Crystal  Symmetry  System  Functional  Remark  Result
antifluorite Rb$_2$Se  Fm$\bar{3}$m, #225  -  optB88-vdW  -  mean electron effective mass 0.30 m_e
AsO$_4$Sb  -  N$_\text{O}$ (site 3 of 3) in a sheet, 1/16 substitution  HSE06@PBE  doubtful  calculated widest gap near the Fermi level 2.598 eV
trigonal O$_8$SnTi$_3$  P3m1, #156  -  DFT (PBEsol)  -  density 2.130 g/cm³; mean distance to the nearest neighbour 1.808 Å; lattice constant a 5.992 Å; lattice constant c 9.785 Å; mean distance from Ti to its 4 nearest neighbours 1.806 Å; mean distance from Sn to its 4 nearest neighbours 1.923 Å
B1 FK  -  (001) face, 15.9 Å thick layer  PBE+D3  -  electron affinity 0.8 eV
SiSn  P3m1  P substituting for Sn (next to 4 Sn), 1 in 12  DFT (PBEsol)  -  lattice constant a 4.187 Å; lattice constant c 10.30 Å; mean distance from the doped site to its 4 nearest neighbours 2.585 Å; change in volume per atom -2.304 %
CaMnZn2  P4/nmm  -  MACE-MPA-0 (machine-learned potential)  doubtful: it relaxed to a cell whose proportions differ from the given one's by over 8%  volume 21 Å³/atom
maslovite (BiPtTe)  -  -  MACE-MPA-0 (machine-learned potential)  -  formation energy -0.4 eV/atom
Y2TaNbO8  C2  -  SevenNet-l3i5 (machine-learned potential)  -  transverse speed of sound in a polycrystal 3.074 km/s; elastic Debye temperature 438.6 K
triclinic Ge$_2$N$_4$O$_2$SiTi  P1, #1  C$_\text{N}$ (site 2 of 4), doped with 12.5% carbon  DFT (PBEsol)  -  net spin moment of the cell 0.999 μB; largest spin moment on one atom 0.355 μB
altaite (PbTe)  -  Va$_\text{Pb}$[0], 32-atom cell, Pb-rich growth conditions  DFT (PBEsol)  -  formation energy 2.2 eV
trigonal Al$_2$NP  P3m1, #156  -  PET-OMat-S (machine-learned potential)  -  volume 15 Å³/atom
tetragonal Fe$_4$Ni  I4/m, #87  (110) face, 13.5 Å thick layer  r2SCAN+rVV10  -  net magnetic moment 2.5 μB/atom